compound	symmetry	case	experiment	method	ΔEf [eV per atom]
orthorhombic Nb2TiSbTe6	Fmm2, No. 42	-	-	r2SCAN	-0.53
Sr3PbO4	Fmm2	-	-	r2SCAN	-2.54
cubic SrKSi2O6	Fm-3m, No. 225	-	-	r2SCAN	-2.47
tetragonal WTaSe	P4/nmm, No. 129	-	-	optB86b-vdW	-0.29
tetragonal germanium dioxide (GeO2)	I4/m, No. 87	-	GeO2 (phase not stated): formation enthalpy = -580 kJ/mol (298 K)	HSE06	-1.66
trigonal Zr2H3Se	P-3m1, No. 164	-	-	PBEsol	-0.84
trigonal RuMo5	P-3m1, No. 164	-	-	r²SCAN+rVV10	0.11
orthorhombic lanthanum tantalate (LaTaO4)	Pbca, No. 61	-	-	r²SCANh	-3.53
rhombohedral CuLiH2	R-3m, No. 166	-	-	r2SCAN	-0.13
MgZr6In	Fm-3m	-	-	r2SCAN	-0.14
tetragonal NbNF	P4/mmm, No. 123	-	-	r2SCAN	-2.06
trigonal Mo6Li2N9H	P3m1, No. 156	-	-	r2SCAN	-0.67
hexagonal Ta3ScO6	P6322, No. 182	-	-	r2SCAN	-2.92
monoclinic Zr2As3Se7	P21/m, No. 11	spin-paired calculation	-	rev-vdW-DF2	-0.68
rhombohedral AlIr4HfSc2	R-3m, No. 166	-	-	PBEsol	-0.94
CsLiSiTe3	C2221	-	-	r²SCAN+rVV10	-0.74
orthorhombic Ir2LaB2	Fddd, No. 70	-	-	SCAN	-0.87
CuHgCdInS4	I-4	-	-	r²SCAN+rVV10	-0.56
hexagonal CrScS3	P6322, No. 182	-	-	r2SCAN	-1.57
NaGaGeSi2As2	R3m	-	-	r²SCAN+rVV10	-0.25
rhombohedral Ag2PdLi2	R-3m, No. 166	-	-	rev-vdW-DF2	-0.24
tetragonal AgTcSc2	P4/mmm, No. 123	-	-	r2SCAN	-0.30
tetragonal HgGe6SiSb2	I-4m2, No. 119	-	-	r2SCAN	0.09
monoclinic Mn3ClF5	Cm, No. 8	-	-	r²SCANh	-2.78
rhombohedral Nb3FeBa2K2O12	R3m, No. 160	-	-	r²SCAN+U	-2.88
monoclinic Sr2GeI2	P21/m, No. 11	-	-	r²SCAN+rVV10	-1.46
BaLaAlO4	P212121	-	-	r2SCAN	-3.43
hexagonal In2SrAsP	P63mc, No. 186	-	-	r²SCAN+rVV10	-0.78
tetragonal Sn4Ga3Hg2Cu3Te16	P-4, No. 81	-	-	HSE06	-0.28
monoclinic AlScLi2S4	C2, No. 5	-	-	r2SCAN	-1.65
Pd3CuZn5	P-31m	-	-	r2SCAN	-0.40
hexagonal Be4Pb2O7	P63mc, No. 186	-	-	PBEsol	-2.09